formula, space group, case, method, remark, result
Al2Lu, "Fd-3m, no. 227", "atomic site-swapping disorder, long-range order parameter S = 0.01, with 1 fully ordered and 0 fully disordered", GGA-PBEsol, "the lattice partly rebuilt itself on relaxing; a cell changed shape, which a film might not allow", typical distance from Lu to the nearest Lu 3.29 Å; typical distance from Lu to the nearest Al 2.91 Å; typical distance from Al to the nearest Al 2.65 Å
Al3Lu, "Pm-3m, no. 221", "atomic site-swapping disorder, long-range order parameter S = 0.00, with 1 fully ordered and 0 fully disordered", GGA-PBEsol, "the lattice partly rebuilt itself on relaxing; a cell changed shape, which a film might not allow", typical distance from Lu to the nearest Lu 3.38 Å; typical distance from Lu to the nearest Al 2.90 Å; typical distance from Al to the nearest Al 2.64 Å
amorphous LuSi, -, melt-quenched, GGA-PBEsol, a learned potential made the glass, typical distance from Lu to the nearest Lu 3.30 Å; typical distance from Lu to the nearest Si 2.77 Å; typical distance from Si to the nearest Si 2.42 Å